{"compound": "Mg3CdTe3S", "space_group": "R3m", "method": "r²SCAN", "V/N [Å^3/atom]": 31.1}
{"compound": "Hg3ZnSeTe3", "space_group": "Pmm2", "system": "+2.4% biaxial strain in the (001) plane", "method": "HISS", "V/N [Å^3/atom]": 32.0}
{"compound": "Sr2CdBi2", "space_group": "Cmc21", "method": "PET-MAD-S 1.6 (machine-learned potential)", "V/N [Å^3/atom]": 35.6}
{"compound": "Cd5MgSe3Te3", "space_group": "P3m1", "method": "r²SCAN", "ρ_calc [g/cm³]": 5.267, "⟨d_NN⟩ [Å]": 2.687, "unit-cell edge length a [Å]": 4.475, "c-axis lattice parameter [Å]": 21.92, "⟨d⟩ from the Mg site to its 4 NNs [Å]": 2.718}